Calculated properties

DFT-r2SCAN predicts that hexagonal HfOsP (P-62m) (wavelength: 633, thickness: 10) has a least plasma energy over polarisations of 2.28 eV, a reflectance at 633 nm of 47 %, a plasmonic quality −ε1/ε2 at 633 nm of 0.00, a lightness L* of 75, a redness a* of -1 and a yellowness b* of -2.